First-principles data

Task: estimate the r2SCAN result for a Re-on-Mo substitution neighboring a C-on-S substitution (Re_Mo–C_S) in 2H-molybdenum disulfide (2H polytype, at the measured lattice, charge -1, Cs symmetry, local vibrational mode: the 2nd highest of 3).
Answer: harmonic frequency 600 1/cm and harmonic wavenumber ν̃ with the defect's carbon-12 atom replaced by carbon-13 578 1/cm

Task: estimate the RPBE//r²SCAN+rVV10 result for the reaction Al(CH3)2* → AlCH3* + CH3* (decomposition of an adsorbed fragment; the group's CH3 moves to a surface Ge atom that is three or more bonds from its site, and its Al atom bonds to a surface Ge atom that is bonded to its site) at neighbouring atoms of two dimers in one row (Ge-Al(CH3)2 and Ge-CH3) on otherwise uncovered germanium (001) surface with 2×1 periodicity (A = 2.56 nm² per surface cell) (remark: not checked against measurements; the initial surface has a lower form; the surface rearranged as it relaxed).
Answer: reaction energy to the product, at the best site found -0.20 eV

Q: What does HISS give for Zr on Si's site next to interstitial H in α-quartz SiO2 (P3221) (net spin 1 μB at charge 0 and 0 μB at charge -1, in a metastable form at charge 0) (remark: one charge is never the lowest (negative U); this method missed its lab check)?
A: The trap level Et − Ev (-/0) is 4.74 eV and the trap depth Ec − Et (-/0) is 4.23 eV.

Task: estimate the RPBE result for an individual cobalt atom adsorbed on the (111) surface of gold under an equibiaxial compressive strain of 3% (remark: the same calculation in r2SCAN+rVV10 missed its lab check on metal adatoms).
Answer: adsorption energy relative to the free atom (negative = bound) -2.308 eV

Task: estimate the rev-vdW-DF2//r²SCAN+rVV10 result for the reaction B2H6 → H* + B2H5* (dissociative adsorption) on W(110) clean surface (A = 1.13 nm² per surface cell) (remark: r2SCAN+rVV10 missed its lab check on barriers; a higher saddle may lie on the way; a lower path may exist; other bonds change too; the saddle covers only a later part of the step; the saddle covers only part of the step).
Answer: ΔE‡_rev 0.74 eV

Q: What does PBEsol give for polar o-phase Hf0.5Zr0.5O2 (Pca21, No. 29) with Se at an anion-site fraction of 1.56% (fully relaxed Hf16Zr16O63Se supercell, one special quasi-random structure) (remark: not checked against measurements)?
A: The computed E_gap (counting any defect levels) is 3.01 eV.

Q: What does ωB97M-V//ωB97X-D3(BJ) give for the gas-phase reaction CoCp2 + Si(NH2)4 → Co(NH2)Cp + Si(NH2)3(cyclo[CHCHCHCHCH]) (second reactant: a molecular model of an amino group; surface modeled: silicon nitride) (remark: not checked against measurements; DFT didn't confirm the whole path; the saddle lies below the separated products; another of the model's groups binds in the highest saddle, which may lie too low; part of the path wasn't followed, so the barrier may be higher)?
A: The transition-state enthalpy at 298 K (relative to the separated reactants, doublet path) is 123.8 kJ/mol.

Task: estimate the r²SCAN+rVV10 result for the reaction N-GaCl2* + NH3 → N-GaCl(NH2)* + HCl (co-reactant's ligand exchange; following N-H* + GaCl3 → N-GaCl2* + HCl; the grafted Ga is bonded to one N and one NH2 of the surface) on GaN(10-10), with one NH2 on each top Ga and one H on each top N (0.99 nm² cell) (remark: this method missed its lab check on barriers; a higher saddle may lie on the way).
Answer: activation energy Ea measured from the adsorbed state 0.72 eV, energy of the transition state with respect to the infinitely separated reactants 0.24 eV, activation barrier for the reverse reaction, starting from the adsorbed products 0.77 eV and overall barrier for reaction and desorption, taken as the largest uphill energy difference from any earlier to any later state 1.60 eV

Task: estimate the DD-r²SCAN result for a N-on-O substitution (N_O) in tetragonal rutile tin dioxide (spin magnetic moments of 2 and 1 μB in charge states +1 and 0, respectively) (remark: one charge is never the lowest (negative U); such values missed their lab check).
Answer: vertical transition energy for radiative electron capture, initial charge state +1 1.59 eV and E_abs for hole photoemission to the valence band from q = +1 (vertical) 2.40 eV

Task: estimate the rev-vdW-DF2 result for an ordered monolayer of the phosphonic acid C12H27O3P (R-PO(OH)2 → RPO3* + H2, R = dodecyl) on bare Cu(111) (5.21 molecules per nm², 2 per cell) (remark: not checked against measurements; the molecules pull a cation off the surface, and may etch it).
Answer: per-molecule reaction energy ΔEr (from the uncoated surface and gaseous reactant, ΔEr < 0 favorable) -1.35 eV and reaction energy per unit area relative to the uncoated surface and gas-phase molecules (negative = favorable) -7.0 eV/nm²

Q: What does HSE06 at r²SCAN's lattice give for a Ti-on-Hf substitution neighboring a S-on-O substitution (Ti_Hf–S_O) in monoclinic hafnium oxide (charge state +4, 3-fold coordinated O site, C1 symmetry)?
A: The mean separation of the defect's sulfur atom from 2 neighbouring oxygen atoms is 1.569 angstrom.

Task: estimate the r2SCAN result for vacancy-assisted Pt migration in cobalt disilicide (Fm-3m) (begun from Pt on an Si site and an Si vacancy, lowest pair configuration with Pt relocated to an Co site) (remark: a structure wasn't relaxed in its final electronic state).
Answer: net Bader charge of the Pt atom in the transition state -1.19 e, transition-state platinum magnetic moment 0 μB, saddle-point relaxation volume -2.3 Å3, shortest Pt–Si separation in the transition-state geometry 2.33 angstrom and shortest Pt–Co separation in the transition-state geometry 2.42 angstrom

Q: What does PBEsol on r²SCAN geometries give for Sc impurity in tantalum hemicarbide (P-3m1) (Δμi ≤ 0 and vacancy E_f ≥ 0 as the only bounds on the rich limits, no limits from other compounds) (remark: the same calculation in r2SCAN missed its lab check)?
A: The activation energy for Ta-vacancy-mediated diffusion at equilibrium under Ta-rich conditions, referenced to the most stable site is 8.75 eV and the activation energy for Ta-vacancy-mediated diffusion at equilibrium under C-rich conditions, referenced to the most stable site is 7.75 eV.

Q: What does r²SCAN+rVV10 give for an antiparallel bilayer of CdI2-type ZnBr2 on GaSe in AbbA BaC stacking (sites lettered from the bottom, anions in capitals, strained to a common lattice) (remark: not checked against measurements; rough, as the fitted sliding curve is poor)?
A: The interlayer shear mode (SM) frequency for rigid layers is 12.9 1/cm.

Q: What does ωB97M-V without VV10//ωB97X-D3(BJ) give for gaseous Mn(OH)(acac) (name: (acetylacetonato)(hydroxo)manganese) (remark: not checked against measurements)?
A: The orientationally averaged static electronic polarizability is 15.1 Å3.

Task: estimate the HSE06 ΔSCF on r²SCAN geometries result for a Zn atom (neighbours O at 1.90, 2.01 and 2.05 Å; H at 1.62 Å; nearest metal Zn at 2.97 Å; 1.62 Å from the defect) at an O vacancy holding one H (charge -1; as H on metal; the missing O was bonded to 2 In and 1 Zn; nearest metals Zn at 1.9 Å, In at 2.1 Å, In at 2.2 Å, Zn at 2.6 Å and Zn at 2.9 Å) in In-Zn-O in the amorphous phase (In:Zn at. ratio 1:3) (remark: not checked against measurements; a learned potential made the glass; it may ionize in a larger cell; metals trap two of the electrons, and in HSE06 such forms are almost never as stable as charge +1; without the cell's charged background, about 0.2 eV higher per unit of positive charge).
Answer: Zn 2p core-level binding energy shift relative to the Zn average in the defect-free film -0.09 eV

Q: What does PBEsol give for the band of the Al-O stretch of O bonded to two Al and Ru (mixed with the bend of CH bonded to two C and Ru; one mode per cell) at the reacting site after the step O-H* + Ru(EtCp)2 → O-Ru(EtCp)* + EtCpH on hydroxylated α-Al2O3(0001), with 15.3 bridging OH per nm² (1.4 nm² cell) (remark: such values missed their lab check in r2SCAN+rVV10; the product may have lower forms)?
A: The harmonic vibrational frequency is 748 1/cm.

Task: estimate the HSE06 result for Ge on Zr's site next to Hf on Zr's site in monoclinic ZrO2 (P21/c) (charge -1, spin 1/2, about C1 symmetry, nucleus: O with 3 Zr at 2.10 to 2.21 Å, 2.46 Å from the atom with the most spin) (remark: this charge is never the stable one).
Answer: isotropic ¹⁷O HFCC -35.5 MHz, ¹⁷O anisotropic HFCC A_aniso (A∥ = A_iso + 2A_aniso) -7.95 MHz, quadrupolar coupling constant χ of oxygen-17 -0.76 MHz, quadrupole asymmetry parameter 0.74, net spin within the atom's Voronoi cell 0.059 electrons and s-orbital spin population in the atom's PAW sphere 0.004 electrons

Task: estimate the RPBE//rev-vdW-DF2 result for the reaction 6 Ni(s) + Si2H6(g) → 2 Ni3Si(s) + 3 H2(g) (remark: not checked against measurements).
Answer: ZPE-uncorrected reaction energy (electronic energies only) -3.56 eV, ΔrG at 200 °C, pi = 1 bar for every gas -4.58 eV, ΔrG at 300 °C, pi = 1 bar for every gas -4.77 eV and ΔrG at 400 °C, pi = 1 bar for every gas -4.97 eV

Task: estimate the r²SCAN+rVV10 result for the reaction AsH3(g) + Cl* → AsH2* + HCl(g) (exchange with a surface group; the molecule's H atom bonds to the surface group's Cl atom, and the rest of the molecule stays on the surface) at a surface In atom at the trench's edge on otherwise pristine InAs(001)-(2×4)β2 (co-adsorbed H on an adjacent As, slab supercell with 2.96 nm² surface area per side).
Answer: d(H–Cl) at the TS (bond formed) 1.66 angstrom, TS bond length of the As–H bond that is cleaved 1.82 angstrom, TS bond length of the In–Cl bond that is cleaved 3.61 angstrom and lower bound on the magnitude of the imaginary frequency at the transition state 641 1/cm

Q: What does r2SCAN give for an In atom (neighbours O at 2.10, 2.15, 2.15, 2.17, 2.36 and 2.36 Å; nearest metal Ga at 3.00 Å) in amorphous In-Ga-Zn oxide (In:Ga:Zn = 3:2:1) (defect-free, quenched sample 8) (remark: not checked against measurements; a learned potential made the glass)?
A: The initial-state chemical shift of the In 1s binding energy from its mean in the defect-free film is 0.10 eV.

Q: What does HSE06 give for Ca migration by the interstitial mechanism in rutile GeO2 (P42/mnm) (path: the lowest for long-range travel along one line, charge +2) (remark: not checked against measurements)?
A: The Em is 0.40 eV.

Q: What does rev-vdW-DF2 give for SiH4 adsorbed on Si-terminated IrSi(011) (axes b < a < c) with 5.1 F per nm² adsorbed beforehand (in-plane cell area 1.57 nm²) (remark: an adsorbed state may be short-lived; it may split as it lands)?
A: The q_ads (Bader) is 0.18 e, the work function change upon adsorption, ΔΦ is -0.45 eV and the highest adsorbate normal-mode frequency (harmonic approximation) is 2240 1/cm.

Task: estimate the RPBE + transition-state theory with a kT/h prefactor result for an interfacial O vacancy in the GeO2/Ge(001) model 2 (1.5 Å into the Ge from interface 1, total charge 0, reaction: Ge-Ge + H2 → Ge-H + H-Ge) (remark: one path at one site in one model; not checked against measurements).
Answer: common logarithm of the forward rate coefficient in s⁻¹, with zero-point correction, at 125 °C -17.9 and common logarithm of the forward rate coefficient in s⁻¹, with zero-point correction, at 400 °C -5.1